LDA gives Cu3GeO4 (No. 8) a density of states within about 0.2 eV of the Fermi level of 0.544 states/eV per atom.